Computed values

The (100) face of monoclinic ordered AgBS0.5Se1.5 (C2) (film thickness 9.0 Å) was studied in vdW-DF-cx (remark: doubtful: it includes the strain energy of another functional's geometry), where its surface energy equals 0.75 J/m2.
Within PBEsol, tetragonal Ni8BC3 (P422) is found to have a volume of 8.4 Å³/atom.
Within HISS, an ultrathin sheet of Hf2ZrS2Se4 is found to have an electron affinity of 4.88 eV.
Within rVV10, iridium replacing selenium (site 3 of 3) in monoclinic ZrSe3 (zirconium triselenide) (P2_1/m) (sublattice concentration 1/24) is found to have a density of states within about 0.4 eV of the Fermi level of 0.257 states/eV per atom, a spin polarisation near the Fermi level of -12.89 %, a net spin moment of the cell of 0.951 μB and a largest spin moment on one atom of 0.612 μB.
Within r²SCAN+SOC, the (11-20) face of hexagonal V4InC2Sb (P-6m2) (film thickness 6.1 Å) is found to have a work function of 4.12 eV.
Within PET-OMat-S+D3(BJ) (machine-learned potential), monoclinic BaCaTiSe4 (P2_1/m) is found to have an energy of formation of -1.61 eV/atom.
Within r²SCAN, the (100) face of orthorhombic Au2In (Cmc2_1) (film thickness 6.6 Å) (remark: doubtful: it includes the strain energy of another functional's geometry) is found to have a surface energy of 0.81 J/m2.
Within TASK, monoclinic Ac2GeI2 (C2/m) (remark: doubtful) is found to have a mean electron mass of 0.55 m_e.
Manganese replacing titanium in tetragonal TiTa2W5 (I4/mmm) (sublattice concentration 1/4) was studied in r²SCAN, where its substitution energy equals 0.55 eV.
Within PBEsol, sulfur replacing oxygen (site 2 of 2) in 9R-barium ruthenium trioxide (R-3m) (sublattice concentration 1/18) is found to have a density of states within about 0.4 eV of the Fermi level of 0.595 states/eV per atom.
A neutral Au-on-Mg antisite (site 2 of 2) in Mg2Au (Pnma) (24-atom cell, Au-rich) was studied in PBEsol, where its defect formation energy equals -0.88 eV.
Within r²SCAN, La2RhNi3Si4 (P-4m2) is found to have a lattice constant a of 4.076 Å and a lattice constant c of 9.863 Å.
Within PBEsol, trigonal BaCuO2 (barium cuprate) (P3_121) is found to have a density of states within about 0.4 eV of the Fermi level of 0.592 states/eV per atom.
Within r²SCAN, a neutral Ba vacancy (site 2 of 2) in Ba3NbTi2O9 (P-3m1) (30-atom cell) is found to have a mean outward shift of the defect site's first shell of neighbours of 0.022 Å and a largest shift of a host atom of 0.267 Å.
Within HSE06, the (10-10) face of trigonal Mn3Rh2Pt (P-3m1) (film thickness 7.4 Å) (remark: doubtful: it includes the strain energy of another functional's geometry) is found to have a surface energy of 2.05 J/m2.
Within PBEsol, Ba substituting for Cs in CsTe (Pbam) (12.5% Ba) is found to have a net spin moment of the cell of 1 μB and a largest spin moment on one atom of 0.145 μB.